First-principles data

When a Mg_In center in zincblende InP (space group F-43m) (most stable geometry for each charge state) is calculated with HSE06, the isotropic elastic dipole in charge state -1 with the Fermi level at the VBM (positive for lattice expansion) is -1.2 eV.
We ran DD-r²SCAN on a Sn_B center in zincblende BAs (most stable geometry for each charge state) (remark: not checked against measurements) and found that its diagonal component of the isotropic elastic dipole tensor, P11 = P22 = P33 (charge state 0, positive for lattice expansion) is 21.5 eV.